Computed values

In the lab, ZnIn2Se4 (defect chalcopyrite, I-4) shows a density of 5.44 g/cm³.
Q: What does DFT-r2SCAN give for ZnIn$_2$Se$_4$ (P-42m)?
A: The lattice parameter a is 5.800 Å, the length of lattice vector c is 5.703 Å, the ρ is 5.287 g/cc and the average nearest-neighbour interatomic distance is 2.513 Å.

Task: estimate the DFT-r2SCAN result for LaLuV$_2$O$_8$ (I-4m2) (-0.5% (001) biaxial strain).
Answer: lattice parameter a 7.211 Å, length of lattice vector c 6.394 Å, ρ 5.431 g/cc, average nearest-neighbour interatomic distance 1.815 Å, shortest La–X distance (X in the first shell) 2.382 Å and d$_{max}$ from La to its first coordination shell 2.544 Å